First-principles data

According to PBEsol on rescaled r2SCAN geometries, P trapped at a vacancy of Au in AuAl2 [Fm-3m] (P in 8-fold Al coordination) (remark: not checked against measurements; the lowest interstitial has a host atom off its site, which may take a high barrier to reach; in the undisturbed crystal it would dissolve less, bind to vacancies more strongly and perhaps move faster) has a vacancy trapping energy of interstitial phosphorus neglecting zero-point energy (positive when trapping is favorable) of 3.34 eV and a vacancy trap binding energy for the phosphorus interstitial (attraction positive, r2SCAN ZPVE included) of 3.34 eV.
At the RPBE on rescaled r2SCAN geometries level, P trapped at a vacancy of C in TiC [Fm-3m] (P in 6-fold Ti coordination) (remark: not checked against measurements; the lowest interstitial has a host atom off its site, which may take a high barrier to reach; in the undisturbed crystal it would dissolve less, bind to vacancies more strongly and perhaps move faster) shows a vacancy trapping energy of interstitial phosphorus neglecting zero-point energy (positive when trapping is favorable) of 3.38 eV and a vacancy trap binding energy for the phosphorus interstitial (attraction positive, r2SCAN ZPVE included) of 3.37 eV.